Calculated properties

## polar orthorhombic Pca2₁ HfO$_2$ with La on an Hf site paired with a vacant O site at the 180° domain wall on (100), with the tetragonal pattern reversed and the polar layers in register, charge +1, defect at (0, 0, 0) and (0.25, -0.25, -0.25) of the non-polar parent's cell, 3-fold O site, one defect per 51 Å² of wall
PBEsol on r²SCAN+rVV10 geometries results
remark: not checked against measurements; the wall slides freely from some places; the wall is held partway through a step, so it depends on the defects' spacing; uncorrected for its images' field, which can attract the wall
E$_b$ to the domain wall (positive if attractive): 0.890 eV

## paired Mg_Ga and O_N substituents at the 180° DW on (10-10) in wz-GaN, the zigzag inversion boundary IDB*, charge 0, defect at (0.333, 0.667, 0) and (-0.333, 0.333, 0) of the non-polar parent's cell, one defect per 99 Å² of wall
r²SCAN on r²SCAN+rVV10 geometries results
remark: not checked against measurements
E$_b$ to the domain wall (positive if attractive): 0.294 eV
absolute energy difference between the two domains: 0.000 eV

## Hf-doped 180° (110) domain wall (Hf on the Zr site) in the polar orthorhombic Pca2_1 phase of Hf$_{0.5}$Zr$_{0.5}$O$_2$, with the tetragonal pattern reversed and the polar layers in register, cations ordered in planes that alternate along c, charge 0, defect at (0.5, 0, 0.5) of the non-polar parent's cell, one defect per 74 Å² of wall
HSE06 on r²SCAN+rVV10 geometries results
remark: not checked against measurements
E$_b$ to the domain wall (positive if attractive): 0.006 eV
absolute energy difference between the two domains: 0.001 eV

## W in place of Zr at the 180° domain wall on (010) in polar orthorhombic (Pca21) ZrO2, with the tetragonal pattern reversed and the polar layers in register, which is locally Pbca, charge +2, defect at (0, 0, 0) of the non-polar parent's cell, one defect per 54 Å² of wall
PBEsol on r²SCAN+rVV10 geometries results
remark: not checked against measurements; uncorrected for its images' field, which can attract the wall
E$_b$ to the domain wall (positive if attractive): -0.010 eV
absolute energy difference between the two domains: 0.002 eV